formula	system	theory	remark	average position of the lowest majority-spin W d state in the conduction band above E$_{VBM}$ [eV]	lower edge of the lowest majority-spin W d band in the conduction band relative to the VBM [eV]	upper edge of the lowest majority-spin W d band in the conduction band, above the VBM [eV]	electron filling of the lowest-lying majority-spin tungsten d level within the conduction band [%]	W character of the lowest majority spin W d-derived conduction-band level [%]
MgZnO$_2$ (Pmc2₁) with 12.5% W substitution for Zn (2.6×10²¹ cm⁻³)	ordered-alloy crystal, periodically repeated neutral dopant, fixed undoped r2SCAN cell, mirror-only (m) site, no spin–orbit coupling	HSE06 on r²SCAN geometries	not checked against measurements; the host is distorted throughout the cell; another form is close in energy, and other methods may prefer it; the valence band edge is ill-defined	5.65	5.50	5.84	0.0	61